First-principles data

| Formula | System | Functional | Remark | Result |
|---|---|---|---|---|
| single-layer WSe2 nanosheet | one impact of a neutral 25 eV H atom, along the surface normal, aim point offset 0.1 Å from the uppermost W atom, line of flight 1.84 Å from a top-layer Se and 1.87 Å from a second top-layer Se, substrate at 0 K, depths positive below the host's highest atom, negative above | r2SCAN molecular dynamics | one trajectory, not a mean | projectile depth at 5.4 fs 0.85 Å; projectile depth at 6.5 fs 0.47 Å; projectile depth at 7.4 fs -0.14 Å; projectile depth at 8.3 fs -0.75 Å; projectile depth at 10.2 fs -1.96 Å; projectile depth at 11.1 fs -2.57 Å |
| alpha-cristobalite SiO2 (101) (fluorine coverage: 4.9 atoms/nm²) | one impact of a neutral 50 eV Ar atom, normal incidence, impact parameters 0.67 Å to F (0.9 Å above the surface) and 1.21 Å to Si (0.6 Å below), slab at 0 K, depth measured from the topmost host atom, positive inward | r2SCAN molecular dynamics | one trajectory, not a mean | projectile depth at 0.8 fs -4.07 Å; projectile depth at 5 fs -3.42 Å; projectile depth at 9.2 fs -2.77 Å; projectile depth at 13.4 fs -2.15 Å; projectile depth at 16.1 fs -1.82 Å; projectile depth at 19.2 fs -1.51 Å |
| bare GaN(10-10) | one impact of a neutral 15 eV Ar atom, incident along the normal, aimed at a point 0.1 Å from the middle of the widest gap between the top atoms, on a line that passes 1.64 Å from N at the top and 1.73 Å from Ga 0.3 Å below the top, slab at 0 K, depths below the host's highest atom, negative above it | r2SCAN molecular dynamics | one trajectory, not a mean | projectile depth at 64.4 fs -0.22 Å; projectile depth at 84 fs -0.83 Å; projectile depth at 98.1 fs -1.43 Å; projectile depth at 112.1 fs -2.05 Å; projectile depth at 126.1 fs -2.69 Å |
| rearranged form of bare β-Si3N4(0001) | one impact of a neutral 25 eV O atom, incident along the normal, aimed at a point 0.1 Å from the highest Si atom, on a line that passes 0.10 Å from Si 0.6 Å below the top and 1.66 Å from N at the top, slab at 0 K, depths below the host's highest atom, negative above it | r2SCAN molecular dynamics | one trajectory, not a mean | projectile depth at 0.5 fs -2.81 Å; projectile depth at 4.1 fs -2.18 Å; projectile depth at 7.7 fs -1.55 Å; projectile depth at 11.3 fs -0.92 Å; projectile depth at 14.9 fs -0.42 Å; projectile depth at 18.8 fs -0.50 Å |